Ir₂LaSi₂ (space group No. 139) by PBEsol => ρph(300 K) along the most conductive axis 12.94 micro-ohm cm, ratio of the resistivity along the least conductive direction to that along the most conductive 2.59, phonon-limited electrical resistivity at 77 K from the Ziman formula 3.16 micro-ohm cm, phonon-limited TCR at room temperature 0.38 % per K, electron mean free time in the Drude model at room temperature 13.9 fs, plasma frequency (PBEsol) 4.01 eV